First-principles data

Formula, System, Functional, Average DOS within approximately ±0.2 eV of the Fermi level [states/eV per atom]
orthorhombic SnTi3 (001), film thickness 9.4 Å, PBE, 1.372